1. rhombohedral Ba3Sb2O8 in R-3m, No. 166, on the lattice of Ba3As2O8: PBEsol (remark: without LO-TO splitting) highest optical phonon frequency at Γ 796 cm⁻¹
2. trigonal Hf3GeSn2 in P3m1, No. 156: PBEsol (remark: without LO-TO splitting) highest optical phonon frequency at Γ 222 cm⁻¹
3. tetragonal HfAlC2 in P4/mmm, No. 123: WC (remark: without LO-TO splitting) highest optical phonon frequency at Γ 652 cm⁻¹
4. rhombohedral Cd3Pb2STe4 in R3m, No. 160: r2SCAN (remark: without LO-TO splitting) highest optical phonon frequency at Γ 173 cm⁻¹